Computed values

Crystal, Space group, Case, Method, Remark, Total net spin on lanthanum atoms [electrons], Total net spin on oxygen atoms [electrons], Total net spin on silicon atoms [electrons]
hexagonal La2O3, P-3m1, "Si on La's site, charge 0, spin 1/2, about Cs symmetry", DFT-HSE06, this charge is never the stable one; probably depends on the cell's size, 0.54, 0.46, 0.00